At the DLPNO-CCSD(T)/CBS//B3LYP-D4 plus ωB97M-V/SMD solvation with no outer waters level, the ligand exchange reaction [Ru(NH<sub>3</sub>)<sub>3</sub>(H<sub>2</sub>O)<sub>3</sub>]²⁺ + NH<sub>3</sub> → [Ru(NH<sub>3</sub>)<sub>4</sub>(H<sub>2</sub>O)<sub>2</sub>]²⁺ + H<sub>2</sub>O in water (remark: the same calculation in ωB97M-V/SMD missed its lab check; the method's mean absolute error on like measurements is 9.5 log units) shows a log10 of the binding constant at 25 °C of 7.8.
At the r²SCAN+rVV10 level, the band of the scissor of SiH2 bonded to two O (one mode per cell) at the reacting site after the step O-SiH3* + H2O → O-SiH2(OH)* + H2 (earlier: SiH3(NiPr2) binds at O-H and loses NiPr2 as HNiPr2) on low-cristobalite SiO<sub>2</sub>(101) (single-silanol coverage: 4.9 nm⁻²) (A<sub>cell</sub> = 1.6 nm²) (remark: such values missed their lab check in r2SCAN+rVV10; the product may have lower forms) shows a harmonic wavenumber of 977 cm-1.
At the RPBE//rev-vdW-DF2 level, Nb(CH<sub>3</sub>)<sub>2</sub>(a) + H(a) → Nb(CH<sub>3</sub>)(a) + CH<sub>4</sub>(a) on NbSi<sub>2</sub>(10-12) (Si-terminated) (remark: this method puts whole depositions too far uphill; a bond is so stretched that an adsorbate may be little more than its pieces) shows a reaction energy (each species adsorbed separately) of -0.58 eV.
At the rev-vdW-DF2//r²SCAN+rVV10 level, the reaction Cl* + H* → HCl(g) (recombinative desorption) at the two atoms of one dimer (Si-Cl and Si-H) on otherwise clean Si<sub>0.75</sub>Ge<sub>0.25</sub>(001)-2×1 (lateral cell area of 2.41 nm²) (remark: r2SCAN+rVV10 missed its lab check on barriers; a higher saddle may lie on the way; one random arrangement of the alloy; the saddle may be that of another motion; the surface rearranged as it relaxed) shows an activation barrier of 2.31 eV, a reverse barrier (from an intermediate) of 0.60 eV and an overall barrier (largest rise from any state to a later one, desorption included) of 2.60 eV.
At the DFT (r2SCAN) level, InAs (F-43m) with a substitutional scandium concentration of 1.1×10²¹ cm⁻³ (6.25% of the indium sublattice) (regular array of uncharged dopant atoms, r2SCAN+rVV10-optimized cell of the undoped host, spin-orbit effects omitted) (remark: the same calculation in HSE06 missed its lab check) shows a calculated change in the band gap on doping (between the host-like band edges) of 0.365 eV.
At the r²SCAN+rVV10 level, initially clean amorphous InGaZnO<sub>4</sub> after adsorption of 12.0 HBr/nm² (A = 1.16 nm² per surface cell) (remark: a rebuilt layer, which a real surface needn't reach; one patch of a glass that a learned potential made) shows a mean Bader charge (added Br bonded to 1 Zn) of -0.59 e and a mean Br-Zn bond length (added Br bonded to 1 Zn) of 2.350 Å.
According to DLPNO-CCSD(T)/CBS//B3LYP-D4 plus ωB97M-V/SMD solvation, the aqueous reaction H3PO4 + Ga(OH)2(OGaF2(H2O))(H2O) → P(O)(OH)2(OGaF2(H2O)) + Ga(OH)3(H2O) (undissociated molecules at 1 mol/L in pure water, no explicit solvent) (remark: checked against only a few measurements) has a Gibbs energy of reaction at 25 °C of 6.5 kJ/mol.
At the r²SCAN+rVV10 level, PCl<sub>3</sub> adsorbed on the clean RuAl(110) surface (coverage 1.00 per nm², reacted: split into P (on Al and Ru) and 3 × Cl (on Al and Ru), 3 P-Cl bonds opened) (remark: this method missed its lab check; other products may be lower) shows a reactive adsorption energy from the gas (negative if exothermic) of -6.50 eV.
At the r²SCAN+rVV10 level, the reaction Al-N + H2O → Al-OH + H-N of one molecule with one Al-N bond in amorphous Al3O3N (mean over 3 typical bonds) (remark: this method missed its lab check on reaction energies; a learned potential made the glass; the search is unsure in glasses with a metal; many such bonds gave no path; at some sites the attacked bond doesn't fully break) shows a reaction energy (from the free gas and the empty glass, negative if favourable) of 0.36 eV.
At the RPBE + defect scattering theory level, aluminum-site copper (CuAl) in trigonal Ni<sub>2</sub>Al<sub>3</sub> intermetallic [P-3m1] (Al (1a) site) (remark: not checked against measurements) shows a residual resistivity in the dilute limit (averaged over directions) of 5.89 μΩ cm per at.%.
According to r²SCAN+rVV10, the reaction ZrCl2* + F* + SiCl4(g) → ZrCl3* + SiFCl3(g) at a top Zr atom (originally bonded to 6 F) on β-ZrF<sub>4</sub>(100) surface (A = 1.54 nm² per surface cell) (remark: not checked against measurements; a state may be metastable) has a reaction energy of the ligand's uptake of 0.05 eV.
At the HISS level, Al replacing Zn, plus added H, near the interface of an amorphous Al<sub>2</sub>O<sub>3</sub> layer on amorphous InGaZn<sub>4</sub>O<sub>7</sub> (a-InGaZn<sub>4</sub>O<sub>7</sub> side of interface 1, d = 0.1 Å) (remark: one site in one model; one charge is only metastable; the passivant doesn't stay bonded at the defect; its depth differs with its charge; the same calculation in HSE06 missed its lab check) shows a transition level above valence band of amorphous InGaZn4O7 (+2/+1) of 5.81 eV.